| Formula | Space group | Method | Frequency of the lowest Γ-point optical mode (negative values denote imaginary frequencies) [1/cm] |
|---|---|---|---|
| LiCNS | P6_3mc | PET-MAD-S 1.6 (machine-learned potential) | 24.03 |